compound, symmetry, case, method, remark, result
the aqueous equilibrium [Pb(H2O)6]²⁺ + HPO4²⁻ ⇌ [Pb(HPO4)(H2O)4] + 2 H2O, -, "ligand, in any protonation state: phosphate", LC-ωPBE-D3(BJ)/SMD//B3LYP-D4 with no outer waters, the same calculation in ωB97M-V/SMD missed its lab check; the method's mean absolute error on like measurements is 10.4 log units, log10 of the binding constant at 25 °C 13.9
Al1 Ru1, Pm-3m, "silver atoms randomly occupying ruthenium lattice sites, 2.8 per 100 lattice sites, or 6% of the Ru sites, atoms at rest, averaged over directions", LDA + Kubo-Greenwood on PBEsol geometries, -, residual resistivity 10.8 μΩ cm; residual resistivity per defect concentration 3.8 μΩ cm per % of sites
bare Cu(100), -, "band of the Cu-O stretch of O bonded to Cu and Mo (one mode per cell) at the reacting site after the step MoO2Cl2 → MoO2Cl* + Cl*, 1.0 nm² cell", DFT-PBEsol, not checked against measurements; the product may have lower forms, "infrared intensity (per cell, field normal to the surface) 0.6 km/mol"
a-In-Zn-O (cation ratio In:Zn = 1:3), -, "O atom (bonded to 2 In and 1 Zn; 3.81 Å from the defect) at interstitial H (charge -1; as a hydroxyl; nearest metals Zn at 2.3 Å, Zn at 2.4 Å, Zn at 2.4 Å, In at 2.7 Å and Zn at 2.8 Å)", HSE06 on r2SCAN geometries, "such values missed their lab check; a learned potential made the glass; it may ionize in a larger cell; metals trap two of the electrons, and in HSE06 such forms are almost never as stable as charge +1; includes a lasting rearrangement of the glass", quadrupole coupling C_Q of ¹⁷O -4.20 MHz
rhombohedral Bi2Se3, R-3m, Mo-for-Bi substitution, DFT-HSE06, -, "distance from the Mo atom to its nearest neighbour, Se (charge +1) 2.54 Å; displacement of the Mo atom from the lattice site (charge +1) 0.24 Å; distance from the Mo atom to its nearest neighbour, Se (charge 0) 2.64 Å; displacement of the Mo atom from the lattice site (charge 0) 0.27 Å"
H interstitial near the nitrided SiO2–4H-SiC(11-20) interface, -, "3.7 Å into the 4H-SiC from interface 1, bonded to 1 C + 1 Si at charge +1, bonded to 3 Si at charge -1, Fermi level at the VBM of 4H-SiC, against H2 molecules", DFT-r2SCAN, one site in one model; not checked against measurements, formation energy (charge +1) 0.93 eV; formation energy (charge 0) 2.91 eV; formation energy (charge -1) 3.83 eV
Al3 Ru2, I4/mmm, "Zr diffusion via vacancies, starting from Zr on Ru's site and a vacancy of Ru, whose lowest pair has Zr moved to Al's site", PBEsol on r2SCAN geometries, the same calculation in r2SCAN missed its lab check, activation energy of diffusion at a fixed vacancy concentration 2.80 eV
W(C6H6)2(g) + 3 NH3(g) → W(s) + 9/2 C2H4(g) + 3 HCN(g), -, -, rev-vdW-DF2, "this method missed its lab check, putting depositions too far uphill", electronic reaction energy 5.01 eV; reaction free energy with each gas at 1 bar (200 °C) 1.42 eV; reaction free energy with each gas at 1 bar (300 °C) 0.76 eV; reaction free energy with each gas at 1 bar (400 °C) 0.11 eV
Os1 Si1, Pm-3m, "freestanding 0.83 nm thick membrane with (110) surface orientation, made, 4 atomic layers", PBEsol on rescaled r2SCAN geometries, this method missed its lab check on elements' work functions, work function 5.11 eV
surface decomposition of CH3NH2* to CH2NH2* + H* on the Al termination of NiAl(100), -, -, RPBE//rev-vdW-DF2, -, activation barrier from the adsorbed reactant 1.41 eV; energy of the transition state relative to the gas-phase reactant 0.47 eV
"one B atom on free-standing monolayer 1H-WSe2 with two Se vacancies, one in each face and as close as they can be", -, -, RPBE-D3(0) on r2SCAN+rVV10 geometries, "r2SCAN+rVV10 missed the one such barrier measured; bonds of the sheet break open; only between two bound sites, not for getting free; leaving the opening costs more; partly strain, at r2SCAN+rVV10's lattice constant", barrier to pass through the sheet from where it lands 0.54 eV
Ru1 Si1, Pm-3m, "Sb-for-Si substitution, rich limits set by the pure elements or spontaneous vacancies, ignoring other compounds", DFT-r2SCAN, not checked against measurements, "solution energy (Ru-rich, Sb from bulk Sb) 2.78 eV; solution energy (Si-rich, Sb from bulk Sb) 3.05 eV"